* Cd$_{3}$Hg$_{3}$S$_{3}$TeSe$_{2}$ in No. 157, (10-10) surface plane, 19.3 Å film: PBEsol E$_{vac}$ − E$_{CBM}$ 5.02 eV